* bare W(110) versus amorphous Si3N4 with 4.3 NH2 and 4.3 NH per nm², initial uptake of MoCl5 after the inhibitor trimethylamine (100 Pa; a full layer wherever it stays), precursor at 10 Pa: transition-state theory on rev-vdW-DF2//r2SCAN+rVV10 (no better than guessing on published processes) (remark: this method missed its lab check on sticking probabilities; first steps on ideal surfaces, not a film's selectivity; one patch of a glass that a learned potential made; the slab has a lower form; this approach missed its lab check on selectivity; uptake on Si3N4 may be too high; uptake on W(110) is rough) log10 of the W(110)/Si3N4 uptake rate ratio at 250 °C 0.0, log10 of the W(110)/Si3N4 uptake rate ratio at 400 °C 0.5